Calculated properties

Formula  Case  Method  Remark  Result
bis(hexafluoroacetylacetonato)copper adsorbed on α-cristobalite SiO2(101) with 4.9 single silanols per nm²  molecular adsorption, coverage 0.61 nm⁻²  HSE06-D3//r²SCAN+rVV10  the same calculation in r2SCAN+rVV10 missed its lab check  E$_{slab}$+ads − E$_{slab}$ − E$_{ads}$,free -1.15 eV
GaMe3 adsorbed on hydroxylated monoclinic HfO2(001), with 7.6 bridging OH per nm²  molecular adsorption, coverage 0.95 nm⁻²  rev-vdW-DF2//r²SCAN+rVV10  not checked against measurements  E$_{slab}$+ads − E$_{slab}$ − E$_{ads}$,free -0.87 eV
SiH3(NMe2) adsorbed on AlN(0001), with NH2 on three in four of the top Al atoms and NH3 on the rest  molecular adsorption, coverage 1.00 nm⁻²  HSE06-D3//r²SCAN+rVV10  not checked against measurements; the slab has an unscreened polarization field  E$_{slab}$+ads − E$_{slab}$ − E$_{ads}$,free -0.53 eV
GaMe3 adsorbed on bare amorphous InGaZnO4  molecular adsorption, coverage 0.86 nm⁻²  ωB97M-V//r²SCAN+rVV10  not checked against measurements; one small patch, and a learned potential made the glass; at best metastable, as a reacted form is lower in r2SCAN+rVV10  E$_{slab}$+ads − E$_{slab}$ − E$_{ads}$,free -1.64 eV
Al(NMe2)3 adsorbed on Si(100)-(2×1), with one OH and one H on each dimer, and every OH on the same side of the row  coverage 0.85 per nm², intact  HSE06-D3//r²SCAN+rVV10  not checked against measurements; counts from the monomer, though the vapour can be largely dimers; at best metastable, as a reacted form is lower in r2SCAN+rVV10  E$_{slab}$+ads − E$_{slab}$ − E$_{ads}$,free -1.56 eV
SiH$_{2}$Cl$_{2}$ on Co(0001) with every fcc hollow filled by H  molecular adsorption, coverage 1.19 nm⁻²  vdW-DF2  not checked against measurements  E$_{slab}$+ads − E$_{slab}$ − E$_{ads}$,free -0.32 eV
tBuCOOH adsorbed on hydroxylated anatase TiO2(001), with 4.7 terminal OH per nm²  molecular adsorption, coverage 0.78 nm⁻²  HSE06-D3//r²SCAN+rVV10  not checked against measurements; the real surface's reconstruction is left out  E$_{slab}$+ads − E$_{slab}$ − E$_{ads}$,free -1.07 eV
Zr(NEtMe)4 adsorbed on Si0.5Ge0.5(100)-(2×1), with one H on each dimer atom  molecular adsorption, coverage 0.41 nm⁻²  rev-vdW-DF2//r²SCAN+rVV10  not checked against measurements; one random arrangement of the alloy  E$_{slab}$+ads − E$_{slab}$ − E$_{ads}$,free -0.69 eV
HfBr4 adsorbed on 4H-SiC(0001), with one OH on each top Si atom  coverage 1.02 per nm², intact  rev-vdW-DF2//r²SCAN+rVV10  not checked against measurements; an idealized termination  E$_{slab}$+ads − E$_{slab}$ − E$_{ads}$,free -0.55 eV
HNEtMe adsorbed on bare W(110)  molecular adsorption, coverage 0.88 nm⁻²  rev-vdW-DF2  the same calculation in r2SCAN+rVV10 missed its lab check  E$_{slab}$+ads − E$_{slab}$ − E$_{ads}$,free -1.40 eV
SiH2(NEt2)2 adsorbed on bare bixbyite Y2O3(111)  coverage 0.52 per nm², intact  ωB97M-V//r²SCAN+rVV10  not checked against measurements  E$_{slab}$+ads − E$_{slab}$ − E$_{ads}$,free -2.49 eV
CH$_{4}$ on θ = 0.25 ML O (fcc hollows, 2×2) on Ir(111)  molecular adsorption, coverage 0.98 nm⁻²  rev-vdW-DF2  not checked against measurements  E$_{slab}$+ads − E$_{slab}$ − E$_{ads}$,free -0.21 eV
Ru(CO)$_{4}$ adsorbed on the (100) facet of RuAl with Al as the terminating layer  -  RPBE//rev-vdW-DF2  the same calculation in rev-vdW-DF2 missed its lab check  chemisorption or physisorption energy (negative if bound) -1.97 eV; formation energy relative to Ru(s), CH$_{4}$(g), H$_{2}$O(g) and H$_{2}$(g) 6.88 eV
SiMe3Cl adsorbed on β-Si3N4(0001) with 6.0 OH and 6.0 NH per nm²  molecular adsorption, coverage 0.67 nm⁻²  r²SCAN+rVV10  not checked against measurements; the surface is metastable, as it has a lower form  E$_{slab}$+ads − E$_{slab}$ − E$_{ads}$,free -0.46 eV
Al(N(CH3)2)2Br adsorbed on Al-terminated Al3Ti(110)  -  r²SCAN+rVV10//rev-vdW-DF2  the same calculation in rev-vdW-DF2 missed its lab check  chemisorption or physisorption energy (negative if bound) -3.03 eV; ΔE$_{f}$ (vs. Al(s), HBr(g), CH$_{4}$(g), NH$_{3}$(g), H$_{2}$(g)) -0.39 eV
MoCl4 adsorbed on Mo(110) precovered with 10.7 Si per nm²  1.12 nm² cell  rev-vdW-DF2  this method missed its lab check on clean surfaces  chemisorption or physisorption energy (negative if bound) -2.33 eV
GaCl$_{3}$ on clean α-Al$_{2}$O$_{3}$(0001)  molecular adsorption, coverage 0.73 nm⁻²  rev-vdW-DF2//r²SCAN+rVV10  not checked against measurements; counts from the monomer, though the vapour can be largely dimers  E$_{slab}$+ads − E$_{slab}$ − E$_{ads}$,free -4.22 eV
TiCl$_{4}$ adsorbed on the clean, buckled-dimer Ge(100)-p(2×2) surface  molecular adsorption, coverage 0.78 nm⁻²  RPA+rSE@PBEsol//r²SCAN+rVV10  not checked against measurements  E$_{slab}$+ads − E$_{slab}$ − E$_{ads}$,free -1.36 eV
MeSH adsorbed on amorphous Si2N2O with 1.7 NH2, 3.4 OH and 3.4 NH per nm²  coverage 0.85 per nm², intact  ωB97M-V//r²SCAN+rVV10  not checked against measurements; one small patch, and a learned potential made the glass; the surface is metastable, as it has a lower form  E$_{slab}$+ads − E$_{slab}$ − E$_{ads}$,free -0.52 eV
Ru(dmbd)(CO)3 adsorbed on Ru(10-15)  dmbd: 2,3-dimethylbutadiene  rev-vdW-DF2  this method missed its lab check  chemisorption or physisorption energy (negative if bound) -4.11 eV; formation energy relative to Ru(s), CH$_{4}$(g), H$_{2}$O(g) and H$_{2}$(g) 7.10 eV
PH$_{3}$ on clean α-MoO$_{3}$(010)  molecular adsorption, coverage 0.77 nm⁻²  HSE06-D3//r²SCAN+rVV10  not checked against measurements; its spin isn't that in which it was relaxed  E$_{slab}$+ads − E$_{slab}$ − E$_{ads}$,free -1.07 eV
atomic I adsorbed on Ni-terminated δ-Ni2Si(100) (axes b < a < c) precovered with 6.7 I per nm²  1.05 nm² cell  optB88-vdW//rev-vdW-DF2  the same calculation in rev-vdW-DF2 missed its lab check on clean surfaces  chemisorption or physisorption energy (negative if bound) -2.17 eV; change in adsorption energy relative to the clean surface (positive = weaker binding) 0.89 eV
C$_{2}$H$_{2}$* on Ni/Si-terminated NiSi(111) with Si* preadsorbed at 13.0 nm⁻²  cell cross-section 1.16 nm^2  optB88-vdW//rev-vdW-DF2  the same calculation in rev-vdW-DF2 missed its lab check on clean surfaces  chemisorption or physisorption energy (negative if bound) -2.52 eV; change in adsorption energy relative to the clean surface (positive = weaker binding) 0.20 eV
CH$_{3}$Cl adsorbed on CsCl-type RuSi(110) with Ru/Si termination  -  r²SCAN+rVV10//rev-vdW-DF2  the same calculation in rev-vdW-DF2 missed its lab check  chemisorption or physisorption energy (negative if bound) -0.58 eV; E$_{form}$ (ref. CH$_{4}$(g), HCl(g), H$_{2}$(g)) 0.37 eV